DFT results

rev-vdW-DF2 run on adsorbed COOH on chd-precovered (1.9 nm⁻²) Ru(0001), 1.59 nm² cell, chd: 1,3-cyclohexadiene finished: net Bader charge on the adsorbate = -0.50 e, work function change on adsorption = 0.14 eV, highest harmonic wavenumber of the adsorbate = 3495 cm-1
rev-vdW-DF2 run on AlCl3 adsorbed on Al/Co-terminated CoAl(110) precovered with 3.3 CH2CHCH2 per nm², 0.91 nm² cell finished: net Bader charge on the adsorbate = -0.19 e, work function change on adsorption = 1.10 eV, highest harmonic wavenumber of the adsorbate = 431 cm-1
rev-vdW-DF2 run on MoF5 adsorbed on Mo(110) precovered with 7.1 CH3 per nm², 1.12 nm² cell (remark: the layer rearranges into a higher form than its reference, and a lower one may exist) finished: net Bader charge on the adsorbate = -1.67 e, work function change on adsorption = 1.29 eV, highest harmonic wavenumber of the adsorbate = 569 cm-1
rev-vdW-DF2 run on AlH3(N(CH3)3) adsorbed on Al-terminated θ-CuAl2(001) precovered with 0.5 iPr-amd per nm², 1.83 nm² cell, iPr-amd: N,N'-diisopropylacetamidinate finished: net Bader charge on the adsorbate = -0.73 e, work function change on adsorption = -0.64 eV, highest harmonic wavenumber of the adsorbate = 3043 cm-1